First-principles data

According to DFT (r2SCAN), the Cl_Se–H_i complex in 2H-WSe2 (2H polytype, experimental lattice constants, charge state 0) (remark: such values missed their lab check, which had only other elements) has an initial-state W 4f BE shift vs. the perfect crystal (avg. of 2 atoms, 4.0 Å from defect center) of -0.01 eV, an initial-state Se 3d BE shift vs. the perfect crystal (avg. of 2 atoms, 4.6 Å from defect center) of -0.11 eV, an initial-state Se 3d BE shift vs. the perfect crystal (avg. of 2 atoms, 4.7 Å from defect center) of 0.10 eV and an initial-state W 4f core-level binding energy shift relative to the pristine crystal for an atom 5.1 Å from the defect center of -0.09 eV.